Computed values

the Pt2Mo-type VNi<sub>2</sub> (110) surface (No. 71) (6.1 Å thick film) was studied in DFT (LDA), where its vacuum work function equals 4.93 eV.